Simulation summary

When c-Ge (Fd-3m) at a substitutional P doping level of 6.8×10²⁰ cm⁻³ (atomic fraction 1.56%) (periodic array of neutral dopants, at the undoped r2SCAN lattice, no spin-orbit coupling, conduction band edge taken at L) is calculated with LAK on r2SCAN geometries (remark: the same calculation in HSE06 missed its lab check), the theoretical Δ(EC − EV) on doping for the host-like band edges is -0.031 eV. We ran HSE06 on r2SCAN geometries on GaAs (F-43m) with a substitutional magnesium concentration of 1.4×10²¹ cm⁻³ (6.25% of the gallium sublattice) (periodic array of neutral dopants, at the undoped r2SCAN lattice, no spin-orbit coupling) (remark: this method missed its lab check) and found that its theoretical Δ(EC − EV) on doping for the host-like band edges is 0.067 eV. When InP (F-43m) with a substitutional silicon concentration of 1.2×10²¹ cm⁻³ (6.25% of the phosphorus sublattice) (periodic array of neutral dopants, at the undoped r2SCAN+rVV10 lattice, no spin-orbit coupling) is calculated with r2SCAN meta-GGA (remark: the same calculation in HSE06 missed its lab check), the theoretical Δ(EC − EV) on doping for the host-like band edges is -0.063 eV. We ran LAK on r2SCAN geometries on SiGe (F-43m) with Tl on 3.12% of the Ge sites (7.3×10²⁰ cm⁻³) (ordered alloy, periodic array of neutral dopants, at the undoped r2SCAN lattice, no spin-orbit coupling) (remark: the same calculation in HSE06 missed its lab check) and found that its theoretical Δ(EC − EV) on doping for the host-like band edges is -0.156 eV. When 2H-WS2 (P63/mmc) with As on 2.08% of the S sites (7.7×10²⁰ cm⁻³) (bulk layered crystal, periodic array of neutral dopants, at the undoped r2SCAN+rVV10 lattice, no spin-orbit coupling) is calculated with TASK on r2SCAN+rVV10 geometries (remark: the same calculation in HSE06 missed its lab check), the theoretical Δ(EC − EV) on doping for the host-like band edges is -0.074 eV. We ran HSE06 on r2SCAN geometries on In2O3 (space group Ia-3) with 6.25% of the In atoms replaced by Nb (1.9×10²¹ cm⁻³) (periodic array of neutral dopants, site beside 6 O, at the undoped r2SCAN lattice, site symmetry 2, no spin-orbit coupling) (remark: this method missed its lab check; another form is close in energy, and other methods may prefer it) and found that its theoretical Δ(EC − EV) on doping for the host-like band edges is 0.040 eV. When 2H-stacked WSe2 (P63/mmc) in which phosphorus substitutes for 1.56% of the selenium atoms (impurity density 5.0×10²⁰ cm⁻³) (bulk layered crystal, periodic array of neutral dopants, at the undoped r2SCAN+rVV10 lattice, no spin-orbit coupling) is calculated with LAK on r2SCAN+rVV10 geometries (remark: the same calculation in HSE06 missed its lab check), the theoretical Δ(EC − EV) on doping for the host-like band edges is -0.063 eV. We ran TASK on r2SCAN geometries on P-doped 3C-SiC (F-43m) with 6.25% of the Si sites substituted (3.0×10²¹ cm⁻³) (periodic array of neutral dopants, at the undoped r2SCAN lattice, no spin-orbit coupling) (remark: the same calculation in HSE06 missed its lab check) and found that its theoretical Δ(EC − EV) on doping for the host-like band edges is -0.063 eV. When β-Ga2O3 (C2/m) with substitutional La_Ga at a concentration of 3.2×10²¹ cm⁻³ (8.33% of Ga sites) (periodic array of neutral dopants, site beside 6 O, at the undoped r2SCAN lattice, no spin-orbit coupling) is calculated with LAK on r2SCAN geometries (remark: the same calculation in HSE06 missed its lab check; other states lie between the host-like edges), the theoretical Δ(EC − EV) on doping for the host-like band edges is 0.396 eV. When 2H-stacked WSe2 (P63/mmc) in which vanadium substitutes for 3.12% of the tungsten atoms (impurity density 5.0×10²⁰ cm⁻³) (bulk layered crystal, periodic array of neutral dopants, at the undoped r2SCAN+rVV10 lattice, no spin-orbit coupling) is calculated with TASK on r2SCAN+rVV10 geometries (remark: the same calculation in HSE06 missed its lab check), the theoretical Δ(EC − EV) on doping for the host-like band edges is -0.054 eV. When InGaZnO4:Sn (R3m, 11.1% substitution on the Zn site, [Sn] = 1.4×10²¹ cm⁻³) (crystal with Ga and Zn in separate layers, periodic array of neutral dopants, at the undoped r2SCAN lattice, no spin-orbit coupling) is calculated with LAK on r2SCAN geometries (remark: not checked against measurements; its carriers just fill a band of the ordered array, and might be free in a random alloy), the theoretical Δ(EC − EV) on doping for the host-like band edges is -0.155 eV. We ran TASK on r2SCAN geometries on GaAs (F-43m) with Cd on 3.12% of the Ga sites (6.9×10²⁰ cm⁻³) (periodic array of neutral dopants, at the undoped r2SCAN lattice, no spin-orbit coupling) (remark: the same calculation in HSE06 missed its lab check) and found that its theoretical Δ(EC − EV) on doping for the host-like band edges is -0.071 eV. We ran r2SCAN meta-GGA on Fd-3m Ge with [As_Ge] = 1.4×10²¹ cm⁻³ (3.12% of lattice sites) (periodic array of neutral dopants, at the undoped r2SCAN lattice, no spin-orbit coupling, conduction band edge taken at L) (remark: the same calculation in HSE06 missed its lab check; the band edge that is followed isn't the host's outermost in this method) and found that its theoretical Δ(EC − EV) on doping for the host-like band edges is -0.027 eV. We ran LAK on r2SCAN geometries on Te-substituted 3C-SiC (F-43m, 1.56% of the C sublattice, dopant concentration 7.6×10²⁰ cm⁻³) (periodic array of neutral dopants, at the undoped r2SCAN lattice, no spin-orbit coupling) (remark: the same calculation in HSE06 missed its lab check) and found that its theoretical Δ(EC − EV) on doping for the host-like band edges is -0.218 eV. We ran HSE06 on r2SCAN geometries on bulk ZnO (P63mc) in which strontium occupies 2.78% of the zinc positions (impurity density 1.2×10²¹ cm⁻³) (periodic array of neutral dopants, at the undoped r2SCAN lattice, no spin-orbit coupling) (remark: this method missed its lab check) and found that its theoretical Δ(EC − EV) on doping for the host-like band edges is 0.073 eV. When Sn-doped In2O3 (Ia-3, 4.8×10²⁰ cm⁻³, 1.56% of In sites substituted) (periodic array of neutral dopants, site beside 6 O, at the undoped r2SCAN lattice, site symmetry -3, no spin-orbit coupling) is calculated with LAK on r2SCAN geometries (remark: the same calculation in HSE06 missed its lab check; another form is close in energy, and other methods may prefer it), the theoretical Δ(EC − EV) on doping for the host-like band edges is -0.028 eV.